When a surface N atom (bonded to 2 H and Ga, and to Hf of the adsorbate; 0.1 Å above the adsorbate-free surface's top heavy atom) beside the adsorbed product of the step N-H* + HfCl4 → N-HfCl3* + HCl on GaN(10-10) with one NH2 adsorbed at each top-layer Ga site and one H at each top-layer N site (at a coverage of 1.01/nm²) is calculated with r2SCAN on r2SCAN+rVV10 geometries (remark: the product may have lower forms), the N Bader charge (ground state) is -1.40 e and the Bader atomic charge q(N) in the core-hole final state, hole charge counted is -1.35 e.
We ran r2SCAN on r2SCAN+rVV10 geometries on an N atom (in C6H16NSi; bonded to 2 C and Si, and to Ga of the surface) of reacted SiH3(NiPr2) (split into C6H16NSi (on Ga and O) and H (on Zn)) on clean surface of InGaZnO4 in the amorphous phase (at a coverage of 0.86/nm²) (remark: one small patch, and a learned potential made the glass; other products may be lower) and found that its N Bader charge (ground state) is -1.41 e, its Bader atomic charge q(N) in the core-hole final state, hole charge counted is -1.28 e and its number of electrons gained by the adsorbate on core-hole formation from Bader analysis, which overestimates the charge transfer is 0.26.